Calculated properties

Within r²SCAN with spin–orbit coupling, Cs3Sr2Br5Cl2 (#139) is found to have a valence spin splitting of 0.00 meV, a valence spin splitting coefficient α of 0.00 eV Å, a conduction spin splitting of 0.00 meV and a conduction spin splitting coefficient α of 0.00 eV Å.

Na3MgIn3Br8 (#166) was studied in r²SCAN with spin–orbit coupling, where its valence spin splitting equals 0.00 meV, its valence spin splitting coefficient α equals 0.00 eV Å, its conduction spin splitting equals 0.00 meV and its conduction spin splitting coefficient α equals 0.00 eV Å.

K2SiO2(OH)2·5H2O (#4) was studied in r²SCAN with spin–orbit coupling, where its valence spin splitting equals 0.00 meV and its conduction spin splitting equals 0.00 meV.

Within r²SCAN with spin–orbit coupling, RaAsH (#160) is found to have a valence spin splitting of 0.00 meV, a conduction spin splitting of 11 meV and a conduction spin splitting coefficient α of 0.35 eV Å.

AgAuS2 (#14) was studied in r²SCAN with spin–orbit coupling, where its valence spin splitting equals 0.00 meV, its valence spin splitting coefficient α equals 0.00 eV Å, its conduction spin splitting equals 0.00 meV and its conduction spin splitting coefficient α equals 0.00 eV Å.

Ag5VS4Cl2 (#38) was studied in r²SCAN with spin–orbit coupling, where its valence spin splitting equals 0.00 meV, its valence spin splitting coefficient α equals 0.09 eV Å and its conduction spin splitting equals 0.00 meV.

BaP6N12H4 (#42) was studied in r²SCAN with spin–orbit coupling, where its valence spin splitting equals 0.00 meV and its conduction spin splitting equals 0.00 meV.

Within r²SCAN with spin–orbit coupling, BaGa4Te7 (#31) is found to have a valence spin splitting of 0.00 meV and a conduction spin splitting of 25 meV.

Within r²SCAN with spin–orbit coupling, LaI2F (#194) is found to have a valence spin splitting of 0.00 meV, a valence spin splitting coefficient α of 0.00 eV Å, a conduction spin splitting of 0.00 meV and a conduction spin splitting coefficient α of 0.00 eV Å.

Within r²SCAN with spin–orbit coupling, NaTl2PaS4 (#10) is found to have a valence spin splitting of 0.00 meV, a valence spin splitting coefficient α of 0.00 eV Å, a conduction spin splitting of 0.00 meV and a conduction spin splitting coefficient α of 0.00 eV Å.

Within r²SCAN with spin–orbit coupling, RbPbScF6 (#74) is found to have a valence spin splitting of 0.00 meV, a valence spin splitting coefficient α of 0.00 eV Å, a conduction spin splitting of 0.00 meV and a conduction spin splitting coefficient α of 0.00 eV Å.

Within r²SCAN with spin–orbit coupling, KPa2O5F (P4/mmm) is found to have a valence spin splitting of 0.00 meV, a valence spin splitting coefficient α of 0.00 eV Å, a conduction spin splitting of 0.00 meV and a conduction spin splitting coefficient α of 0.00 eV Å.

Within r²SCAN with spin–orbit coupling, C21H16N2O (#9) is found to have a valence spin splitting of 0.00 meV and a conduction spin splitting of 0.00 meV.

Within r²SCAN with spin–orbit coupling, C26H24N6O4 (#2) is found to have a valence spin splitting of 0.00 meV, a valence spin splitting coefficient α of 0.00 eV Å, a conduction spin splitting of 0.00 meV and a conduction spin splitting coefficient α of 0.00 eV Å.

C10H20O3S2 (#2) was studied in r²SCAN with spin–orbit coupling, where its valence spin splitting equals 0.00 meV, its valence spin splitting coefficient α equals 0.00 eV Å, its conduction spin splitting equals 0.00 meV and its conduction spin splitting coefficient α equals 0.00 eV Å.

Hf2ON2 (#1) was studied in r²SCAN with spin–orbit coupling, where its valence spin splitting equals 33 meV, its valence spin splitting coefficient α equals 0.25 eV Å, its conduction spin splitting equals 0.00 meV and its conduction spin splitting coefficient α equals 0.06 eV Å.

Within r²SCAN with spin–orbit coupling, KBiCu2S3 (P-1) is found to have a valence spin splitting of 0.00 meV, a valence spin splitting coefficient α of 0.00 eV Å, a conduction spin splitting of 0.00 meV and a conduction spin splitting coefficient α of 0.00 eV Å.

LiBrF6 (#12) was studied in r²SCAN with spin–orbit coupling, where its valence spin splitting equals 0.00 meV, its valence spin splitting coefficient α equals 0.00 eV Å, its conduction spin splitting equals 0.00 meV and its conduction spin splitting coefficient α equals 0.00 eV Å.

Li2CuBr3 (#44) was studied in r²SCAN with spin–orbit coupling, where its valence spin splitting equals 8 meV, its valence spin splitting coefficient α equals 0.20 eV Å and its conduction spin splitting equals 0.00 meV.

Pb3O5 (Cmce) was studied in r²SCAN with spin–orbit coupling, where its valence spin splitting equals 0.00 meV, its valence spin splitting coefficient α equals 0.00 eV Å, its conduction spin splitting equals 0.00 meV and its conduction spin splitting coefficient α equals 0.00 eV Å.

Rb2TlPaTe4 (#10) was studied in r²SCAN with spin–orbit coupling, where its valence spin splitting equals 0.00 meV, its valence spin splitting coefficient α equals 0.00 eV Å, its conduction spin splitting equals 0.00 meV and its conduction spin splitting coefficient α equals 0.00 eV Å.

Within r²SCAN with spin–orbit coupling, Na8SnSb4 (#227) is found to have a valence spin splitting of 0.00 meV, a valence spin splitting coefficient α of 0.00 eV Å, a conduction spin splitting of 0.00 meV and a conduction spin splitting coefficient α of 0.00 eV Å.

ScVO2(SeO3)2 (#14) was studied in r²SCAN with spin–orbit coupling, where its valence spin splitting equals 0.00 meV, its valence spin splitting coefficient α equals 0.00 eV Å, its conduction spin splitting equals 0.00 meV and its conduction spin splitting coefficient α equals 0.00 eV Å.

C11H11Br2NO5 (#2) was studied in r²SCAN with spin–orbit coupling, where its valence spin splitting equals 0.00 meV, its valence spin splitting coefficient α equals 0.00 eV Å, its conduction spin splitting equals 0.00 meV and its conduction spin splitting coefficient α equals 0.00 eV Å.

Within r²SCAN with spin–orbit coupling, ordered CsMg0.5Cd0.5As (#115) is found to have a valence spin splitting of 0.00 meV and a conduction spin splitting of 0.00 meV.

Within r²SCAN with spin–orbit coupling, C10H15N9Zn (#2) is found to have a valence spin splitting of 0.00 meV, a valence spin splitting coefficient α of 0.00 eV Å, a conduction spin splitting of 0.00 meV and a conduction spin splitting coefficient α of 0.00 eV Å.

ScSb3Te6 (#166) was studied in r²SCAN with spin–orbit coupling, where its valence spin splitting equals 0.00 meV, its valence spin splitting coefficient α equals 0.00 eV Å, its conduction spin splitting equals 0.00 meV and its conduction spin splitting coefficient α equals 0.00 eV Å.

Within r²SCAN with spin–orbit coupling, NaAlSn2F8 (P-1) is found to have a valence spin splitting of 0.00 meV, a valence spin splitting coefficient α of 0.00 eV Å, a conduction spin splitting of 0.00 meV and a conduction spin splitting coefficient α of 0.00 eV Å.

Ba3In2(PO4)4 (P21/c) was studied in r²SCAN with spin–orbit coupling, where its valence spin splitting equals 0.00 meV, its valence spin splitting coefficient α equals 0.00 eV Å, its conduction spin splitting equals 0.00 meV and its conduction spin splitting coefficient α equals 0.00 eV Å.

Within r²SCAN with spin–orbit coupling, LiScCl4 (#10) is found to have a valence spin splitting of 0.00 meV, a valence spin splitting coefficient α of 0.00 eV Å, a conduction spin splitting of 0.00 meV and a conduction spin splitting coefficient α of 0.00 eV Å.

Rb3KBr4 (Pm-3m) was studied in r²SCAN with spin–orbit coupling, where its valence spin splitting equals 0.00 meV, its valence spin splitting coefficient α equals 0.00 eV Å, its conduction spin splitting equals 0.00 meV and its conduction spin splitting coefficient α equals 0.00 eV Å.

Within r²SCAN with spin–orbit coupling, ordered Mg0.75Zn0.25Cl2 (#166) is found to have a valence spin splitting of 0.00 meV, a valence spin splitting coefficient α of 0.00 eV Å, a conduction spin splitting of 0.00 meV and a conduction spin splitting coefficient α of 0.00 eV Å.